Computed values

Mg3Y3CuZnAl (P-6), neutral Y vacancy, 27-atom cell by r2SCAN → density of states within about 0.4 eV of the Fermi energy 0.699 states/eV per atom
ScCoPdAl (F-43m), neutral Co vacancy, 32-atom cell, from the pure elements by r2SCAN → defect formation energy 0.6 eV
YRu2GeC (Cmcm, No. 63), La-on-Y substitution, La doping level: 25% by PBEsol → density of states within about 0.4 eV of the Fermi energy 0.609 states/eV per atom
zinc aluminate spinel (Fd-3m, No. 227), Se-on-Zn substitution, Se doping level: 12.5% by GW (G₀W₀@r2SCAN) → calculated maximum gap around the Fermi energy 4.613 eV, calculated highest occupied to lowest unoccupied eigenvalue gap 4.613 eV
NiGe2 (nickel digermanide) (Fm-3m, No. 225), neutral Ge on the Ni site, calculated in a cell of 24 atoms by r2SCAN → mean outward displacement of first-shell atoms from the defect site 0.139 angstrom, maximum displacement of a host atom from its unrelaxed position 0.139 angstrom
InGaTe2 (101) (I4/mcm, No. 140), t_film = 13.0 Å by r2SCAN → ionisation energy 4.2 eV
YPd2Ga (100) (Pnma, No. 62), t_film = 10.9 Å by r2SCAN+D3(BJ)-ATM → density of states within about 0.2 eV of the Fermi energy 0.576 states/eV per atom
TaNb2Mo3 (Cmmm, No. 65), Hf-on-Mo substitution (next to 4 Mo and 4 Nb), sublattice concentration 1/12 by PBEsol → density of states within about 0.4 eV of the Fermi energy 0.840 states/eV per atom
Fe2PtPd (P4/mmm), (110) surface, 5.7 Å film by HSE06 (remark: doubtful: the run may have ended in a false, metastable or unconverged electronic or spin state) → work function φ 4.6 eV
Ba2AgSbO6 (I4/m, No. 87), neutral O vacancy (5-fold site), 50-atom simulation cell, with respect to the elemental phases by LDA (remark: doubtful: it includes the strain energy of another functional's geometry) → defect formation energy 1.8 eV
SrMg2Zn2 (100) (I4/mmm, No. 139), t_film = 6.6 Å by r2SCAN+rVV10 → work function φ 3.3 eV
half-Heusler HfRuSb (110), t_film = 13.2 Å by HISS → density of states within about 0.2 eV of the Fermi energy 0.625 states/eV per atom
TiGeO4 (100) (C2/m, No. 12), t_film = 14.0 Å by r2SCAN+D3(BJ) → γ_surf 1.5 J m-2
Hf2ZrO (110) (Pnna, No. 52), t_film = 9.4 Å by MS1 → density of states within about 0.2 eV of the Fermi energy 0.811 states/eV per atom
HgS (mercury sulfide) (Pmmn, No. 59), (100) surface, t_film = 8.4 Å by EV93 → conduction band minimum below the vacuum level 4.3 eV
WNiAl (010) (Cmmm, No. 65), t_film = 14.7 Å by r2SCAN+rVV10 → γ_surf 3.6 J m-2